Computed values

interstitial H near the HfO2/In-terminated InP(001) interface (0.5 Å into the amorphous HfO2 from interface 2, the lower cation-terminated (001) face of InP against HfO2, bonded to 1 H at charge +1, bonded to 1 Hf + 1 In at charge -1) was studied in r2SCAN (remark: one site in one model; one charge is only metastable; the defect moves or rebonds away from this site; a charge may be bound only by the small cell; the same calculation in HSE06 missed its lab check), where its transition level above valence band of InP (+1/0) equals 1.55 eV and its transition level above valence band of InP (0/-1) equals 1.48 eV.